First-principles data

compound, space group, case, theory, result
GaITe, Pmn2_1, -, r2SCAN+rVV10, electron affinity (EA) of a single layer 4.02 eV; monolayer thickness between outermost atomic centers 6.15 Å; bulk interlayer spacing 8.44 Å; closest interlayer contact distance 4.09 Å
Fe7Mo6 mu phase, -, "interchange of one Fe atom and one Mo atom, charge: 0", r²SCAN, energy cost of swapping two nearby atoms 0.68 eV
Bi2GeO5, Cmc2_1, "neutral vacant Ge site (Va_Ge), μ_Ge at the Ge-rich limit", r²SCAN, defect formation energy 7.0 eV
Rb2Te3, Pnma, H interstitial (H_i), r2SCAN+rVV10 with HSE06 band edges, unpaired electron number in the q = +1 state 0.00; unpaired electron number in the q = 0 state 1; unpaired electron number in the q = -1 state 0.00